Simulation summary

crystal; symmetry; method; result
tetragonal Ge5 N8 Si1; I-4; GGA-PBE; "C13 150.9 GPa; C33 281.5 GPa; C44 153.7 GPa; polycrystalline Poisson's ratio ν (Hill average) 0.266; hardness (Vickers, empirical estimate) 16.22 GPa"
rhombohedral Hf1 Zr1; R-3m; GGA-PBE; "C13 62.84 GPa; C33 181.7 GPa; C44 32.86 GPa; polycrystalline Poisson's ratio ν (Hill average) 0.334; polycrystalline longitudinal sound velocity 3.967 km s⁻¹; shear sound speed (polycrystalline) 1.982 km s⁻¹"
Ga3Al2PAs4; R3m; LDA; "C13 37.24 GPa; C33 155.9 GPa; C44 40.78 GPa; polycrystalline Poisson's ratio ν (Hill average) 0.249; hardness (Vickers, empirical estimate) 6.987 GPa"
PbCdSSe; R3m; LDA; "C13 45.63 GPa; C33 124.5 GPa; C44 19.88 GPa; polycrystalline Poisson's ratio ν (Hill average) 0.350; polycrystalline longitudinal sound velocity 3.528 km s⁻¹; shear sound speed (polycrystalline) 1.694 km s⁻¹"
tetragonal Al1 Ga4 N5; I-4; GGA-PBEsol; "C13 149.5 GPa; C33 274.3 GPa; C44 158.3 GPa; polycrystalline Poisson's ratio ν (Hill average) 0.261; hardness (Vickers, empirical estimate) 16.48 GPa; polycrystalline longitudinal sound velocity 7.769 km s⁻¹"
tetragonal C2 Nb1 Ta1; P4/mmm; GGA-PBEsol; "C13 106.7 GPa; C33 810.5 GPa; C44 192.6 GPa"
hexagonal C2 Si1 Ti1; P63mc; GGA-PBEsol; "C13 130.2 GPa; C33 243.4 GPa; C44 54.56 GPa"
Sc2Ge2S5; P-3m1; LDA; "C13 26.04 GPa; C33 76.06 GPa; C44 19.39 GPa; polycrystalline Poisson's ratio ν (Hill average) 0.263"